Relaxed structures from a DFT study of a free-standing (001) film of 6 cation layers cut from tetragonal (P42/nmc) Hf0.5Zr0.5O2; indexed on a 3.6 × 3.6 × 5.2 Å cell, Hf and Zr in alternate planes, with 1 H2O taken up on each face per 26 Å² cell

They can include metastable forms, forms that only their symmetry keeps from distorting, and reference structures, such as a clean host or a free molecule. Many lattices were held, and may come from another functional. Learned potentials proposed many of the starting structures, and made any amorphous part.

A film (4 H, 6 Hf, 26 O and 6 Zr atoms), relaxed in r2SCAN+rVV10:
42
Lattice="5.0628 0 0 0 5.0632 0 0 0 30.9" pbc="T T F"
H 3.7 2.23 7.013
O 4.223 1.634 7.55
H 0.403 4.817 7.565
O 1.669 1.024 7.877
O 4.834 4.121 7.85
Zr 3.178 0.194 8.784
Hf 0.614 2.429 8.881
O 2.34 3.488 9.298
O 4.439 1.21 10.07
O 1.858 1.235 10.514
O 4.781 3.694 10.468
Zr 3.208 2.667 11.262
Hf 0.444 0.174 11.644
O 2.007 4.001 12.134
O 4.011 1.306 12.647
O 4.422 3.836 13.028
O 1.368 1.136 13.32
Zr 2.868 4.888 13.935
Hf 0.06 2.344 14.309
O 1.597 3.603 14.833
O 3.612 1.262 15.285
O 4.015 3.81 15.644
O 0.946 1.442 16.045
Zr 2.468 2.729 16.604
Hf 4.721 0.201 16.977
O 1.166 3.976 17.562
O 3.201 1.255 17.9
O 3.61 3.784 18.284
O 0.536 1.122 18.744
Zr 2.069 4.904 19.273
Hf 4.366 2.401 19.652
O 0.621 3.846 20.401
O 2.838 1.35 20.455
O 3.144 3.83 20.851
O 0.19 1.55 21.58
Zr 1.907 2.624 22.061
Hf 4.411 4.852 22.098
O 0.877 4.052 23.032
O 2.827 0.912 23.068
H 2.195 0.228 23.382
O 3.414 3.436 23.366
H 3.959 2.845 23.887
